GFN1-xTB (tight binding) gives 3R-MoS2 (R3m) (+2% uniaxial strain along [0001]) (remark: doubtful: it relaxed to a cell whose proportions differ from the given one's by over 8%) a calculated energy band gap of 1.08 eV.